Computed values

crystal  system  functional  remark  result
RuF5 + 1,3-CHD thermal ALD of Ru on an Ru(0001) substrate  doses: 10 Pa for 2 s then 100 Pa for 10 s, with 5 s purges, chd: 1,3-cyclohexadiene  a mean-field microkinetic model on optB88-vdW//rev-vdW-DF2 (worse than guessing on published processes)  this model missed its lab check; no growth of Ru; that may be false, as this functional puts deposition too far uphill  net Ru GPC at 100 °C 0.00 atoms/nm²; net Ru GPC at 300 °C 0.00 atoms/nm²; net Ru GPC at 400 °C 0.00 atoms/nm²
thermal RuSi ALD with [RuCl2(CO)3]2 in the first half-cycle and SiH2I2 in the second on the Ru/Si-terminated RuSi(110) substrate (CsCl structure type)  doses: 10 Pa for 2 s then 100 Pa for 10 s, with 5 s purges  a mean-field microkinetic model on optB88-vdW//rev-vdW-DF2 (worse than guessing on published processes)  this model missed its lab check; growth from the precursor alone may be false; the model has no sink for the precursor's carbon, so any that stays limits growth; some by-products' volatility is assumed; unlimited, CVD-like growth from an endless supply of gas, off the film's composition; the amount may depend on the film's assumed reach  net Ru GPC at 400 °C 66 atoms/nm²; net Si GPC at 400 °C 100 atoms/nm²